With SCAN, we obtain for SnAu2Ag4In5 [Cm] a theoretical band gap of 0.00 eV. With DFT (PBEsol), we obtain for a neutral interstitial O atom in Hf3TaNb2C6 [P-3m1] (supercell of 36 atoms) a density of electronic states g(E) within roughly 0.4 eV on either side of the Fermi level of 0.293 states/eV per atom.